CuGaVO5 (Pnma) was studied in r2SCAN+U, where its largest atomic moment equals 0.69 μB, its magnetisation equals 0.00 T and its lead of parallel spins over the best other order equals -12 meV per magnetic atom.